Simulation summary

compound & space group & method & result \\
\hline
ordered Sc1.5In0.5N & P63/mmc, No. 194 & r²SCAN & plasma frequency ωp 4.1 eV; r.m.s. band velocity at the Fermi level 0.53 ×10⁶ m/s; ω_log 24 meV; α²F(ω)/ω-weighted RMS phonon energy 36 meV; electron-phonon coupling constant λ times mean square phonon energy 360 meV²; phonon energy ħω where cumulative λ(ω) reaches λ/2 28 meV \\
ordered RhIn0.2Al0.8 & P4/mmm, No. 123 & r²SCAN & a-axis plasma energy 4.7 eV; ħω_p,c 4.6 eV \\
Ta2C & Pnnm & r²SCAN & plasma frequency ωp 3.3 eV; r.m.s. band velocity at the Fermi level 0.51 ×10⁶ m/s; ω_log 22 meV; α²F(ω)/ω-weighted RMS phonon energy 36 meV; electron-phonon coupling constant λ times mean square phonon energy 280 meV²; phonon energy ħω where cumulative λ(ω) reaches λ/2 19 meV \\
ThNi2B2C & I4/mmm, No. 139 & PBEsol + spin-orbit coupling & plasma frequency ωp 5.1 eV; r.m.s. band velocity at the Fermi level 0.45 ×10⁶ m/s; ω_log 22 meV; α²F(ω)/ω-weighted RMS phonon energy 36 meV; electron-phonon coupling constant λ times mean square phonon energy 820 meV²; phonon energy ħω where cumulative λ(ω) reaches λ/2 21 meV \\
SrCoSi & P4/nmm, No. 129 & r²SCAN & plasma frequency ωp 3.3 eV; r.m.s. band velocity at the Fermi level 0.46 ×10⁶ m/s; Fermi-level density of states g(EF) summed over spin 0.46 per eV per atom; λep 0.17; λtr 0.18; energy below which phonons contribute 50% of the transport coupling constant λtr 19 meV \\
CrB-type ThRh & - & PBEsol + spin-orbit coupling & a-axis plasma energy 5.2 eV; ħω_p,b 4.1 eV; ħω_p,c 5.6 eV \\
CrB-type NdPt & - & r²SCAN & plasma frequency ωp 5.3 eV; r.m.s. band velocity at the Fermi level 0.64 ×10⁶ m/s; Fermi-level density of states g(EF) summed over spin 0.62 per eV per atom; λep 0.35; λtr 0.34; energy below which phonons contribute 50% of the transport coupling constant λtr 9.9 meV \\
La6Ni6P17 & I-43m & r²SCAN & plasma frequency ωp 1.6 eV; r.m.s. band velocity at the Fermi level 0.29 ×10⁶ m/s; ω_log 18 meV; α²F(ω)/ω-weighted RMS phonon energy 24 meV; electron-phonon coupling constant λ times mean square phonon energy 120 meV²; phonon energy ħω where cumulative λ(ω) reaches λ/2 16 meV \\
rhombohedral trinickel diselenide & R32, No. 155 & r²SCAN & plasma frequency ωp 3.3 eV; r.m.s. band velocity at the Fermi level 0.37 ×10⁶ m/s; ω_log 20 meV; α²F(ω)/ω-weighted RMS phonon energy 23 meV; electron-phonon coupling constant λ times mean square phonon energy 79 meV²; phonon energy ħω where cumulative λ(ω) reaches λ/2 21 meV \\
Ba3Al2Sn2 & Immm & PBEsol + spin-orbit coupling & plasma frequency ωp 2.1 eV; r.m.s. band velocity at the Fermi level 0.37 ×10⁶ m/s; ω_log 11 meV; α²F(ω)/ω-weighted RMS phonon energy 14 meV; electron-phonon coupling constant λ times mean square phonon energy 64 meV²; phonon energy ħω where cumulative λ(ω) reaches λ/2 11 meV \\
HfZr2C3 & P-3m1 & r²SCAN & a-axis plasma energy 3.4 eV; ħω_p,c 3.4 eV \\
Pt2Te3 & R-3m & PBEsol + spin-orbit coupling & a-axis plasma energy 4.0 eV; ħω_p,c 2.3 eV \\
SmCuSn & P63mc, No. 186 & r²SCAN & plasma frequency ωp 1.8 eV; r.m.s. band velocity at the Fermi level 0.47 ×10⁶ m/s; ω_log 13 meV; α²F(ω)/ω-weighted RMS phonon energy 14 meV; electron-phonon coupling constant λ times mean square phonon energy 18 meV²; phonon energy ħω where cumulative λ(ω) reaches λ/2 13 meV \\
Ti3AlC4 & Pm-3m, No. 221 & r²SCAN & plasma frequency ωp 4.7 eV; r.m.s. band velocity at the Fermi level 0.51 ×10⁶ m/s; ω_log 41 meV; α²F(ω)/ω-weighted RMS phonon energy 48 meV; electron-phonon coupling constant λ times mean square phonon energy 980 meV²; phonon energy ħω where cumulative λ(ω) reaches λ/2 37 meV \\
Ti3C2N & Immm & r²SCAN & a-axis plasma energy 5.4 eV; ħω_p,b 5.7 eV; ħω_p,c 5.1 eV \\
Hf4AlC2S & P-6m2, No. 187 & PBEsol + spin-orbit coupling & plasma frequency ωp 3.2 eV; r.m.s. band velocity at the Fermi level 0.50 ×10⁶ m/s; ω_log 23 meV; α²F(ω)/ω-weighted RMS phonon energy 32 meV; electron-phonon coupling constant λ times mean square phonon energy 220 meV²; phonon energy ħω where cumulative λ(ω) reaches λ/2 21 meV \\
BaRu2Ge2 & Fddd & r²SCAN & a-axis plasma energy 1.7 eV; ħω_p,b 2.0 eV; ħω_p,c 1.2 eV \\
Zr5Sb3As & P63/mcm, No. 193 & PBEsol + spin-orbit coupling & plasma frequency ωp 3.0 eV; r.m.s. band velocity at the Fermi level 0.33 ×10⁶ m/s; Fermi-level density of states g(EF) summed over spin 0.65 per eV per atom; λep 0.56; λtr 0.56; energy below which phonons contribute 50% of the transport coupling constant λtr 16 meV \\
Li3Hg & Fm-3m, No. 225 & PBEsol + spin-orbit coupling & plasma frequency ωp 6.3 eV; r.m.s. band velocity at the Fermi level 0.78 ×10⁶ m/s; Fermi-level density of states g(EF) summed over spin 0.42 per eV per atom; λep 0.73; λtr 0.78; energy below which phonons contribute 50% of the transport coupling constant λtr 5.4 meV \\
ErNiGa & Pnma & r²SCAN & a-axis plasma energy 3.7 eV; ħω_p,b 4.2 eV; ħω_p,c 2.9 eV \\
LaPdIn2 & Cmcm, No. 63 & r²SCAN & a-axis plasma energy 3.3 eV; ħω_p,b 3.4 eV; ħω_p,c 3.1 eV \\
Sr3Ag2 & R-3, No. 148 & r²SCAN & plasma frequency ωp 2.5 eV; r.m.s. band velocity at the Fermi level 0.37 ×10⁶ m/s; ω_log 6.7 meV; α²F(ω)/ω-weighted RMS phonon energy 8.3 meV; electron-phonon coupling constant λ times mean square phonon energy 15 meV²; phonon energy ħω where cumulative λ(ω) reaches λ/2 7.3 meV \\
SrRhGa4 & Pmma, No. 51 & r²SCAN & plasma frequency ωp 4.0 eV; r.m.s. band velocity at the Fermi level 0.68 ×10⁶ m/s; Fermi-level density of states g(EF) summed over spin 0.26 per eV per atom; λep 0.45; λtr 0.45; energy below which phonons contribute 50% of the transport coupling constant λtr 12 meV \\
NbW6Mo & P4/mmm & PBEsol + spin-orbit coupling & plasma frequency ωp 6.2 eV; r.m.s. band velocity at the Fermi level 0.77 ×10⁶ m/s; Fermi-level density of states g(EF) summed over spin 0.40 per eV per atom; λep 0.23; λtr 0.24; energy below which phonons contribute 50% of the transport coupling constant λtr 21 meV \\
BaRh2Sn2 & I4/mmm & PBEsol + spin-orbit coupling & a-axis plasma energy 3.0 eV; ħω_p,c 4.2 eV \\
TbRu3B2 & P6/mmm, No. 191 & r²SCAN & plasma frequency ωp 4.6 eV; r.m.s. band velocity at the Fermi level 0.43 ×10⁶ m/s; Fermi-level density of states g(EF) summed over spin 0.58 per eV per atom; λep 0.68; λtr 0.74; energy below which phonons contribute 50% of the transport coupling constant λtr 16 meV \\
La3Ni4Ga2 & C2/m, No. 12 & r²SCAN & plasma frequency ωp 2.9 eV; r.m.s. band velocity at the Fermi level 0.27 ×10⁶ m/s; Fermi-level density of states g(EF) summed over spin 0.85 per eV per atom; λep 0.71; λtr 0.74; energy below which phonons contribute 50% of the transport coupling constant λtr 11 meV \\
Zr4NiP & P4/mcc & r²SCAN & a-axis plasma energy 2.5 eV; ħω_p,c 3.1 eV \\
Hf3Cu4Ge2 & P-62m, No. 189 & r²SCAN & a-axis plasma energy 2.5 eV; ħω_p,c 2.4 eV \\
Nb4CoP & P4/mcc, No. 124 & r²SCAN & plasma frequency ωp 2.4 eV; r.m.s. band velocity at the Fermi level 0.21 ×10⁶ m/s; ω_log 20 meV; α²F(ω)/ω-weighted RMS phonon energy 22 meV; electron-phonon coupling constant λ times mean square phonon energy 280 meV²; phonon energy ħω where cumulative λ(ω) reaches λ/2 19 meV \\
ZrTa2N & P4/nmm, No. 129 & PBEsol + spin-orbit coupling & a-axis plasma energy 4.7 eV; ħω_p,c 3.2 eV \\
Mg2ZrN2 & P-3m1, No. 164 & r²SCAN & plasma frequency ωp 4.0 eV; r.m.s. band velocity at the Fermi level 0.60 ×10⁶ m/s; Fermi-level density of states g(EF) summed over spin 0.23 per eV per atom; λep 0.34; λtr 0.29; energy below which phonons contribute 50% of the transport coupling constant λtr 40 meV \\